Task: estimate the r2SCAN meta-GGA result for a Ga atom (with a share of the trapped electrons; neighbours O at 1.86, 1.89 and 1.90 Å; nearest metal In at 2.64 Å; 4.2 Å from the defect) at interstitial H (charge -1; as a hydroxyl; nearest metals Zn at 2.5 Å, Ga at 2.5 Å, In at 2.6 Å, In at 2.7 Å and Zn at 3.0 Å) in low-density amorphous structure of InGaZnO4 at 5.24 grams per cubic centimetre (remark: not checked against measurements; a learned potential made the glass; metals trap two of the electrons, and in HSE06 such forms are almost never as stable as charge +1; includes a lasting rearrangement of the glass; without the cell's charged background, about 0.2 eV higher per unit of positive charge; with the core hole its sign may differ).
Answer: Ga 1s BE shift (initial state only) vs. mean Ga BE of the defect-free film 0.21 eV and change in the atom's initial-state Ga 1s binding energy on introducing the defect 0.45 eV